Task: estimate the OFR2 result for As2 Co1 Mo1 in P6_3/mmc (remark: doubtful: it includes the strain energy of another functional's geometry).
Answer: formation energy -0.3 eV per atom

Q: What does rev-vdW-DF2 give for InSb2Te2Se2 in P2/m?
A: The formation energy is -0.2 eV per atom.